Computed values

We ran PBE on HfZrN2 (P4/nmm) and found that its near-Fermi-level density of states (DOS, window half-width ≈ 0.4 eV) is 0.315 states/eV per atom.
We ran PW91 on a neutral Ge-on-W antisite in W2Ge3 (I4/mmm) (25-atom cell) and found that its near-Fermi-level density of states (DOS, window half-width ≈ 0.4 eV) is 0.524 states/eV per atom.
When Ba1 Pt2 Sb6 Sr1 (Amm2, #38) is calculated with PBE, the near-Fermi-level density of states (DOS, window half-width ≈ 0.4 eV) is 0.486 states/eV per atom, the highest phonon frequency at q = 0 for the cell used in the calculation is 148.6 cm⁻¹ and the mixing enthalpy with respect to I4mm BaPtSb3 and I4mm SrPtSb3 is 1.393 meV/atom.
We ran PBE on substitutional manganese on the cobalt site in Co1 Fe1 Ti2 (P4/mmm, #123) (25% Mn-doped) and found that its near-Fermi-level density of states (DOS, window half-width ≈ 0.4 eV) is 0.611 states/eV per atom, its spin polarisation in the vicinity of the Fermi level is 28.95 %, its M_tot per cell is 1.916 μ_B and its highest spin magnetic moment among all atomic sites is 0.719 μ_B.
When Zn substituting for Ga (3-fold site) in Ga3Al3N3As2P (P31m) (1 in 9) is calculated with PBEsol, the near-Fermi-level density of states (DOS, window half-width ≈ 0.4 eV) is 0.140 states/eV per atom.
When Si substituting for Sb (next to 3 Ge and 1 Hg) in HgGeSb2 (R3m) (25% Si) is calculated with PBEsol, the near-Fermi-level density of states (DOS, window half-width ≈ 0.4 eV) is 0.333 states/eV per atom.
We ran PBE on Hf2CO (R-3m) and found that its near-Fermi-level density of states (DOS, window half-width ≈ 0.4 eV) is 0.270 states/eV per atom.
When a neutral Sn vacancy (next to 1 C) in Sn3CGe2 (P3m1) (24-atom cell) is calculated with r2SCAN (remark: doubtful), the near-Fermi-level density of states (DOS, window half-width ≈ 0.4 eV) is 0.317 states/eV per atom.
We ran PBEsol on Sn substituting for Al in Al (Fm-3m) (1 in 27) and found that its near-Fermi-level density of states (DOS, window half-width ≈ 0.4 eV) is 0.447 states/eV per atom.
When Ba2 Hg3 O14 Pd7 (C2/m, #12) is calculated with PBE, the near-Fermi-level density of states (DOS, window half-width ≈ 0.4 eV) is 0.185 states/eV per atom.
We ran PBE on substitutional zinc on the lithium site in Al1 I1 Li1 P1 (R3m, #160) (25% Zn-doped) and found that its near-Fermi-level density of states (DOS, window half-width ≈ 0.4 eV) is 0.241 states/eV per atom.
We ran r2SCAN on substitutional boron on the carbon site in C1 Hf2 N2 Ti1 (P3m1, #156) (sublattice concentration 1/4) and found that its near-Fermi-level density of states (DOS, window half-width ≈ 0.4 eV) is 0.271 states/eV per atom.
We ran PW91 on Ag3 In1 (Cmmm, #65) (at a (110) biaxial strain of +0.5%) and found that its near-Fermi-level density of states (DOS, window half-width ≈ 0.4 eV) is 0.293 states/eV per atom.
We ran PBE on substitutional gallium on the silicon site in Mo1 Si1 Ti1 (Ima2, #46) (sublattice concentration 1/8) and found that its near-Fermi-level density of states (DOS, window half-width ≈ 0.4 eV) is 0.780 states/eV per atom.
We ran r2SCAN on substitutional sulfur on the carbon site in C1 N4 Nb4 W1 (P3m1, #156) (sublattice concentration 1/4) and found that its near-Fermi-level density of states (DOS, window half-width ≈ 0.4 eV) is 0.163 states/eV per atom.
When a neutral vacant sulfur site (site 1 of 3) in Nb2 S3 Se1 (P-6m2, #187) (periodic cell with 36 atoms) is calculated with PBE+D3(BJ) (remark: doubtful), the near-Fermi-level density of states (DOS, window half-width ≈ 0.4 eV) is 0.643 states/eV per atom.
We ran RPBE on AgGa2 (P4/mmm) and found that its near-Fermi-level density of states (DOS, window half-width ≈ 0.4 eV) is 0.337 states/eV per atom.
We ran LDA on substitutional zirconium on the hafnium site in C15 HfZn2 (Fd-3m, #227) (sublattice concentration 1/8) and found that its near-Fermi-level density of states (DOS, window half-width ≈ 0.4 eV) is 0.926 states/eV per atom.
When substitutional nitrogen on the carbon site (next to 6 Hf) in Al1 C1 Hf1 Nb1 (P-3m1, #164) (sublattice concentration 1/8) is calculated with PBE, the near-Fermi-level density of states (DOS, window half-width ≈ 0.4 eV) is 0.341 states/eV per atom.
When Sn1 Te4 Ti1 (Imma, #74) is calculated with PBE, the near-Fermi-level density of states (DOS, window half-width ≈ 0.4 eV) is 0.630 states/eV per atom.
When MgCu2 Laves phase is calculated with RPBE, the near-Fermi-level density of states (DOS, window half-width ≈ 0.4 eV) is 0.376 states/eV per atom.
We ran PBE on MnP-type NiGe and found that its near-Fermi-level density of states (DOS, window half-width ≈ 0.4 eV) is 0.333 states/eV per atom.
We ran PBE on a neutral vacant germanium site in Cd1 Cr6 Ge1 (Pm-3, #200) (periodic cell with 32 atoms) and found that its near-Fermi-level density of states (DOS, window half-width ≈ 0.4 eV) is 0.767 states/eV per atom.
When Si substituting for N in rock-salt InN (Fm-3m) (25% Si) is calculated with PBE+D3 (remark: doubtful), the near-Fermi-level density of states (DOS, window half-width ≈ 0.4 eV) is 0.467 states/eV per atom.